Computed values

HfN (Fm-3m), Si diffusion via vacancies, occupying the Hf lattice site, associated with a missing Hf atom by PBEsol on r²SCAN geometries (remark: the same calculation in r2SCAN missed its lab check) → activation energy of diffusion at a fixed vacancy concentration 4.14 eV
amorphous Al2O3 with 7.2×10¹⁴ OH/cm², reaction O-H* + MoO2Cl2 → O-MoO2Cl* + HCl at a full inhibitor layer of butylphosphonic acid (bound by BuPO3H2 + OH* → PC4H10O3* + H2O; 5.4 per nm²), lateral cell area: 1.11 nm² by HSE06-D3(BJ)//r²SCAN+rVV10 (remark: not checked against measurements; from a constrained structure, not a true saddle; one patch of a glass that a learned potential made; the reference layer relaxed to a lower form; the slab has a lower form) → transition-state energy (relative to the separated reactants) 5.19 eV, activation barrier (from the adsorbed state) 5.65 eV
aqueous oxidation of the Si-As bond of SiH2(OH)-AsH2 (a cluster model of arsenic-doped silicon) by HO2⁻, explicit solvation by 3 extra waters, 1 molar etchant, oxidation in more than one elementary step by DLPNO-CCSD(T)/CBS//B3LYP-D4 plus ωB97M-V/SMD solvation (remark: this method missed its lab check; the change with temperature is unreliable) → log10 of the Eyring rate per bond in s⁻¹ (80 °C, 1 mol/L of etchant) 7.1
Cu (Fm-3m), decohesion at a (100) layer of antimony atoms substituting for copper, 1 Sb per 4 primitive in-plane unit cells (planar density 3.92 × 10¹⁴ cm⁻²), electrically neutral cell, fracture plane between layers initially 1.79 Å apart by r²SCAN → traction (at a rigid opening of 2.2 Å) 3.29 GPa
HCl/GaN(10-10) with Ga–F capping on every top Ga and N–H capping on every top N, coverage 1.01 per nm², reacted: split into Cl (on Ga) and HF (with F from the surface, unbound), 1 Cl-H bond opened by HSE06-D3//r²SCAN+rVV10 (remark: not checked against measurements; other products may be lower) → reactive adsorption energy from the gas (negative if exothermic) -0.96 eV
surface-bound C6H6 on the (10-15) facet of ruthenium, simulation cell of 1.69 nm² in the surface plane by optB88-vdW//rev-vdW-DF2 (remark: not checked against measurements; at best metastable in rev-vdW-DF2; a forced packing, past saturation) → mean adsorption energy per adsorbate (negative if bound) (3.5 per nm²) -1.10 eV
a-InGaO (In:Ga = 1:1), O atom (bonded to 2 In and 1 Ga at 1.84 to 2.19 Å), quenched, defect-free, sample ID 3 by LAK on r²SCAN geometries (remark: such values missed their lab check; a learned potential made the glass; the sign means little, as η is near 1) → quadrupole coupling C_Q of ¹⁷O 4.74 MHz
TiN (Fm-3m), interstitial Pt by PBEsol on r²SCAN geometries (remark: not checked against measurements; it pushes an atom of N off its site) → solution energy (against bulk Pt) 11.05 eV
threefold-coordinated Ge defect (bonded to three Ge) to which H is added, near the interface of SiO2 on (001)-oriented Ge, depth in Ge = 0.7 Å, relative to interface 1 by r²SCAN (remark: one site in one model; shallow levels aren't counted; a lower structure may be missing) → stable charge across the gap of Ge 0.00 e
α-quartz SiO2, P at the Si position adjacent to N at the O position, charge +1, spin 1/2, about C1 symmetry, nucleus: N with 1 P at 1.62 Å and 1 Si at 1.75 Å, part of the defect and with the most spin by PBEsol on HSE06 geometries (remark: the sign means little, as η is near 1) → quadrupole coupling eQVzz/h of ¹⁴N 4.40 MHz
a-GaZnO (Ga:Zn = 1:5), O atom (neighbours Ga at 1.85 Å (which has 4 O), Zn at 1.97 Å (4 O), Zn at 2.00 Å (3 O), Zn at 2.41 Å (5 O); 3.09 Å from the defect) at an O vacancy (charge +1; the missing O was bonded to 4 Zn; nearest metals Zn at 1.5 Å, Zn at 2.0 Å, Zn at 2.0 Å, Zn at 2.9 Å and Zn at 3.5 Å) by r²SCAN (remark: not checked against measurements; a learned potential made the glass; this form is never the stable one in HSE06) → isotropic ¹⁷O hyperfine coupling -18.2 MHz, principal ¹⁷O hyperfine value (smallest in size) -10.7 MHz, principal ¹⁷O hyperfine value (middle in size) -10.8 MHz, principal ¹⁷O hyperfine value (largest in size) -33.1 MHz
acid dissociation [Co(H2O)6]²⁺ ⇌ [Co(OH)(H2O)5]⁺ + H⁺ in water by ωB97M-V/SMD//B3LYP-D4 with 12 explicit outer waters (remark: this method missed its lab check; the method's mean absolute error on like measurements is 1.6 log units) → pKa at 25 °C 7.7, standard Gibbs energy of reaction at 25 °C 43.7 kJ/mol
N on O's site in amorphous InGaZnO4, at an O site originally bonded to Zn at 1.91 Å, In at 2.16 Å, In at 2.16 Å, In at 2.29 Å, Fermi level at the conduction band minimum, against ½N2 and ½O2 by r²SCAN (remark: a learned potential made the glass; not checked against measurements, and a related check on crystals missed; one site in one model) → formation energy (charge +1) 6.20 eV, formation energy (charge -1) 4.23 eV
tetragonal PbZr0.5Ti0.5O3(001) film (space group P4mm) between two short-circuited SrO-terminated SrIrO3(001) electrodes, 17 cation planes thick, ending in (Zr,Ti)O2, ordered alloy, cubic perovskite SrIrO3 strained to fit the film, abrupt single-domain model by RPBE on r²SCAN+rVV10 geometries (remark: the same calculation in HSE06 missed its lab check; sensitive to spin; a band edge is near the Fermi level in r2SCAN+rVV10, so carriers may spill into the film) → electron barrier (interface that the polarization points away from) 1.98 eV, electron barrier (interface that the polarization points toward) 0.02 eV, hole barrier (interface that the polarization points away from) 0.54 eV, hole barrier (interface that the polarization points toward) 2.51 eV
amorphous phase of In-Ga-Zn-O with 5:1:3 cation stoichiometry, O atom (bonded to 2 In and 2 Zn at 1.98 to 2.17 Å), quenched, defect-free, sample ID 2 by LAK on r²SCAN geometries (remark: such values missed their lab check; a learned potential made the glass) → quadrupole coupling C_Q of ¹⁷O -0.76 MHz
NdInO3 with the ilmenite structure, unstressed by LDA (remark: not checked against measurements; the ilmenite-type cell's phonons weren't tested) → energy relative to the perovskite phase 447.8 meV per formula unit